DFT results

With PBE, we obtain for monoclinic Ti2N2O (space group Cc) (-3.6% isotropic strain within the (001) plane) (remark: doubtful) a mean electron mass of 1.52 electron masses.
With PBE, we obtain for a two-dimensional (2D) nanosheet of WMoO6 (uniaxial strain of +1% parallel to the shortest primitive vector) a mean electron mass of 0.52 electron masses.
With r²SCAN+D3(BJ)-ATM, we obtain for tetragonal GeSi5N8 (space group I-4) (+1.5% isotropic strain within the (100) plane) a mean electron mass of 0.80 electron masses.
Calculations on hexagonal NaTlO (space group P6_3mc) (+1% isotropic strain within the (0001) plane) with WC yield a mean electron mass of 0.27 electron masses.
Calculations on wurtzite MgS (space group P63mc) with r²SCAN yield a mean electron mass of 0.28 electron masses.
With PBEsol, we obtain for a sheet of In6Se5S (-1% uniaxial strain along a shortest lattice vector) a mean electron mass of 0.19 electron masses.
With rev-vdW-DF2, we obtain for HfPtS4 (space group P2/m) a mean electron mass of 0.42 electron masses.
Calculations on orthorhombic Sr2ZrTiO6 (space group Pmm2) with PBEsol (remark: doubtful) yield a mean electron mass of 0.96 electron masses.